Computed values

compound; symmetry; case; functional; remark; result
AgCd2InS4; I-42m; -; DFT-PBEsol; doubtful; "mean electronic relative permittivity 7.459; long-wavelength refractive index (mean over directions) 2.731"
SrAgO2; C2/m; -; rMGGAC; -; computed band gap 0.78 eV
Sr2CdAsSb; Cmc21; +0.5% biaxial strain in the (010) plane; DFT-PBEsol; without LO-TO splitting; highest zone-center phonon 166 cm⁻¹
Mg2Cd4S3Se3; No. 156; biaxially strained by -1% in the (0001) plane; DFT-r2SCAN; -; "energy relative to the unstrained cell 1.449 meV/atom; mean in-plane stress, positive in tension -0.896 GPa"
SrCuAl3; Fmm2; -; DFT-r2SCAN; -; computed band gap 0.00 eV
Ba3Sr4O7; No. 71; -3.6% [001] uniaxial strain; DFT-PBEsol; -; computed smallest direct gap 2.270 eV
Mg3CdO2S2; No. 5; -; DFT-PBEsol; -; volume 17.1 Å³ per atom
LiLuS2; No. 141; -; PET-OMat-S (machine-learned potential); -; formation energy -1.86 eV per atom
L12 TiPt3; -; -; MACE-MPA-0 (machine-learned potential); without LO-TO splitting; highest zone-center phonon 182 cm⁻¹
LiBiS2; No. 166; biaxially strained by +0.75% in the (0001) plane; DFT-PBEsol; -; lowest optical phonon at the zone centre (negative if imaginary) 86.91 cm⁻¹
Na2LiAs; P63/mmc; -; DFT-r2SCAN; -; volume 21.5 Å³ per atom
NaZr2SbTe2; No. 166; -; BLYP; -; computed band gap 0.00 eV
Rb2CdBr4; No. 139; -; DFT-HSE06; -; bulk modulus 16 GPa
CaHfPt2; P4/mmm; -; r2SCAN+rVV10; -; formation energy -1.06 eV per atom
BaNi3Li2; No. 191; -; TM; -; volume 15.2 Å³ per atom
LaPtTe; P-6m2; -; PET-OMat-S (machine-learned potential); -; lowest optical phonon at the zone centre (negative if imaginary) -41.03 cm⁻¹